At the DFT-PBEsol level, InAlAsBi (space group R3m) shows an average volume per atom of 29.9 A^3/atom.